Q: What does PBEsol give for LaBiAl2O6 (I-42m)?
A: The length of lattice vector a is 5.322 Å, the cell length c is 7.629 Å, the mass density is 7.651 g/cm3 and the avg. NN distance r_NN is 2.020 Å.

Task: estimate the PBEsol result for Co2Ni2SiGe (P3m1).
Answer: length of lattice vector a 3.900 Å, cell length c 4.937 Å, mass density 8.577 g/cm3 and avg. NN distance r_NN 2.316 Å